First-principles data

scalar-relativistic CCSD(T) predicts that the isolated neutral Y–Cs diatomic system (lowest electronic state found, head-on collision, by centre-of-mass energy) (remark: not checked against measurements; less sure, as one determinant describes the pair poorly) has a distance of closest approach r0 at E = 1 eV of 2.658 angstrom and a distance of closest approach r0 at E = 3 eV of 2.344 angstrom.

scalar-relativistic ωB97M-V gives the isolated neutral Ge–As diatomic system (lowest electronic state found, head-on collision, by centre-of-mass energy) (remark: not checked against measurements) a distance of closest approach r0 at E = 1000 eV of 0.588 angstrom and a distance of closest approach r0 at E = 3000 eV of 0.4095 angstrom.

scalar-relativistic CCSD(T) predicts that an isolated pair of neutral K and Kr atoms (lowest electronic state found, head-on collision, by centre-of-mass energy) (remark: not checked against measurements) has a distance of closest approach r0 at E = 1 eV of 2.523 angstrom, a distance of closest approach r0 at E = 3 eV of 2.198 angstrom, a distance of closest approach r0 at E = 10 eV of 1.832 angstrom, a distance of closest approach r0 at E = 30 eV of 1.478 angstrom, a distance of closest approach r0 at E = 100 eV of 1.094 angstrom and a distance of closest approach r0 at E = 300 eV of 0.805 angstrom.

scalar-relativistic LDA predicts that the isolated neutral Zn–Lu diatomic system (lowest electronic state found, head-on collision, by centre-of-mass energy) (remark: not checked against measurements) has a distance of closest approach r0 at E = 1000 eV of 0.649 angstrom and a distance of closest approach r0 at E = 3000 eV of 0.474 angstrom.

scalar-relativistic MP2 predicts that an isolated pair of neutral Sr and Ba atoms (lowest electronic state found, head-on collision, by centre-of-mass energy) (remark: not checked against measurements) has a distance of closest approach r0 at E = 1 eV of 3.386 angstrom, a distance of closest approach r0 at E = 10 eV of 2.039 angstrom, a distance of closest approach r0 at E = 30 eV of 1.670 angstrom, a distance of closest approach r0 at E = 100 eV of 1.296 angstrom, a distance of closest approach r0 at E = 300 eV of 0.981 angstrom and a distance of closest approach r0 at E = 1000 eV of 0.706 angstrom.

scalar-relativistic CCSD(T) gives an isolated pair of neutral Sc and Kr atoms (lowest electronic state found, head-on collision, by centre-of-mass energy) (remark: not checked against measurements) a distance of closest approach r0 at E = 1000 eV of 0.550 angstrom.

scalar-relativistic ωB97M-V predicts that an isolated pair of neutral Ne and Xe atoms (lowest electronic state found, head-on collision, by centre-of-mass energy) (remark: the same calculation in r2SCAN missed its lab check on noble gases' repulsion below 80 eV) has a distance of closest approach r0 at E = 1 eV of 2.347 angstrom, a distance of closest approach r0 at E = 3 eV of 2.030 angstrom, a distance of closest approach r0 at E = 10 eV of 1.651 angstrom, a distance of closest approach r0 at E = 30 eV of 1.297 angstrom, a distance of closest approach r0 at E = 100 eV of 0.991 angstrom and a distance of closest approach r0 at E = 300 eV of 0.753 angstrom.

scalar-relativistic CCSD(T) predicts that the isolated neutral Tc–Ta diatomic system (lowest electronic state found, head-on collision, by centre-of-mass energy) (remark: not checked against measurements; lacks spin-orbit coupling, which matters here) has a distance of closest approach r0 at E = 1 eV of 1.613 angstrom.

scalar-relativistic LDA gives an isolated pair of neutral Si and Y atoms (lowest electronic state found, head-on collision, by centre-of-mass energy) (remark: not checked against measurements) a distance of closest approach r0 at E = 1000 eV of 0.515 angstrom and a distance of closest approach r0 at E = 3000 eV of 0.3399 angstrom.

scalar-relativistic LDA predicts that the isolated neutral As–Zr diatomic system (lowest electronic state found, head-on collision, by centre-of-mass energy) (remark: not checked against measurements) has a distance of closest approach r0 at E = 1000 eV of 0.617 angstrom and a distance of closest approach r0 at E = 3000 eV of 0.4391 angstrom.

scalar-relativistic Hartree-Fock predicts that the isolated neutral Cu–Bi diatomic system (lowest electronic state found, head-on collision, by centre-of-mass energy) (remark: not checked against measurements) has a distance of closest approach r0 at E = 300 eV of 0.918 angstrom, a distance of closest approach r0 at E = 1000 eV of 0.676 angstrom and a distance of closest approach r0 at E = 3000 eV of 0.4975 angstrom.

scalar-relativistic MP2 gives the isolated neutral Li–Na diatomic system (lowest electronic state found, head-on collision, by centre-of-mass energy) (remark: not checked against measurements) a distance of closest approach r0 at E = 1 eV of 1.787 angstrom, a distance of closest approach r0 at E = 3 eV of 1.422 angstrom, a distance of closest approach r0 at E = 10 eV of 1.046 angstrom, a distance of closest approach r0 at E = 30 eV of 0.794 angstrom, a distance of closest approach r0 at E = 100 eV of 0.553 angstrom and a distance of closest approach r0 at E = 300 eV of 0.332 angstrom.

scalar-relativistic MP2 gives the isolated neutral V–Kr diatomic system (lowest electronic state found, head-on collision, by centre-of-mass energy) (remark: not checked against measurements) a distance of closest approach r0 at E = 1 eV of 2.201 angstrom, a distance of closest approach r0 at E = 3 eV of 1.947 angstrom, a distance of closest approach r0 at E = 10 eV of 1.641 angstrom, a distance of closest approach r0 at E = 30 eV of 1.355 angstrom, a distance of closest approach r0 at E = 100 eV of 1.054 angstrom and a distance of closest approach r0 at E = 300 eV of 0.806 angstrom.

scalar-relativistic CCSD(T) predicts that the isolated neutral Ne–V diatomic system (lowest electronic state found, head-on collision, by centre-of-mass energy) (remark: not checked against measurements) has a distance of closest approach r0 at E = 1 eV of 1.885 angstrom, a distance of closest approach r0 at E = 3 eV of 1.608 angstrom, a distance of closest approach r0 at E = 10 eV of 1.347 angstrom, a distance of closest approach r0 at E = 30 eV of 1.105 angstrom, a distance of closest approach r0 at E = 100 eV of 0.810 angstrom and a distance of closest approach r0 at E = 300 eV of 0.587 angstrom.

scalar-relativistic CCSD(T) gives the isolated neutral C–Al diatomic system (lowest electronic state found, head-on collision, by centre-of-mass energy) (remark: not checked against measurements) a distance of closest approach r0 at E = 1000 eV of 0.2806 angstrom and a distance of closest approach r0 at E = 3000 eV of 0.1538 angstrom.

scalar-relativistic LDA predicts that the isolated neutral Nb–Ba diatomic system (lowest electronic state found, head-on collision, by centre-of-mass energy) (remark: not checked against measurements) has a distance of closest approach r0 at E = 1000 eV of 0.709 angstrom and a distance of closest approach r0 at E = 3000 eV of 0.509 angstrom.

scalar-relativistic LDA gives an isolated pair of neutral Ag atoms (lowest electronic state found, head-on collision, by centre-of-mass energy) (remark: not checked against measurements) a distance of closest approach r0 at E = 1000 eV of 0.703 angstrom and a distance of closest approach r0 at E = 3000 eV of 0.508 angstrom.

scalar-relativistic CCSD(T) predicts that the isolated neutral Tc–Lu diatomic system (lowest electronic state found, head-on collision, by centre-of-mass energy) (remark: not checked against measurements; less sure, as one determinant describes the pair poorly) has a distance of closest approach r0 at E = 1 eV of 1.791 angstrom and a distance of closest approach r0 at E = 3 eV of 1.708 angstrom.

scalar-relativistic Hartree-Fock gives an isolated pair of neutral Cr and Zr atoms (lowest electronic state found, head-on collision, by centre-of-mass energy) (remark: not checked against measurements) a distance of closest approach r0 at E = 3 eV of 1.963 angstrom, a distance of closest approach r0 at E = 10 eV of 1.580 angstrom, a distance of closest approach r0 at E = 30 eV of 1.292 angstrom, a distance of closest approach r0 at E = 100 eV of 1.019 angstrom, a distance of closest approach r0 at E = 300 eV of 0.804 angstrom and a distance of closest approach r0 at E = 1000 eV of 0.583 angstrom.

scalar-relativistic Hartree-Fock predicts that the isolated neutral Ar–Tl diatomic system (lowest electronic state found, head-on collision, by centre-of-mass energy) (remark: not checked against measurements) has a distance of closest approach r0 at E = 300 eV of 0.875 angstrom, a distance of closest approach r0 at E = 1000 eV of 0.631 angstrom and a distance of closest approach r0 at E = 3000 eV of 0.4408 angstrom.

scalar-relativistic LDA predicts that the isolated neutral Ne–Mn diatomic system (lowest electronic state found, head-on collision, by centre-of-mass energy) (remark: not checked against measurements) has a distance of closest approach r0 at E = 1 eV of 1.840 angstrom, a distance of closest approach r0 at E = 3 eV of 1.582 angstrom, a distance of closest approach r0 at E = 10 eV of 1.322 angstrom, a distance of closest approach r0 at E = 30 eV of 1.082 angstrom, a distance of closest approach r0 at E = 100 eV of 0.811 angstrom and a distance of closest approach r0 at E = 300 eV of 0.585 angstrom.

scalar-relativistic MP2 gives the isolated neutral Ti–Se diatomic system (lowest electronic state found, head-on collision, by centre-of-mass energy) (remark: not checked against measurements) a distance of closest approach r0 at E = 1 eV of 1.693 angstrom, a distance of closest approach r0 at E = 3 eV of 1.633 angstrom, a distance of closest approach r0 at E = 10 eV of 1.496 angstrom, a distance of closest approach r0 at E = 30 eV of 1.296 angstrom, a distance of closest approach r0 at E = 300 eV of 0.781 angstrom and a distance of closest approach r0 at E = 1000 eV of 0.540 angstrom.

scalar-relativistic r2SCAN predicts that an isolated pair of neutral S and Ni atoms (lowest electronic state found, head-on collision, by centre-of-mass energy) (remark: not checked against measurements) has a distance of closest approach r0 at E = 1000 eV of 0.4741 angstrom and a distance of closest approach r0 at E = 3000 eV of 0.3186 angstrom.

scalar-relativistic r2SCAN predicts that the isolated neutral K–Zn diatomic system (lowest electronic state found, head-on collision, by centre-of-mass energy) (remark: not checked against measurements) has a distance of closest approach r0 at E = 1000 eV of 0.513 angstrom and a distance of closest approach r0 at E = 3000 eV of 0.3426 angstrom.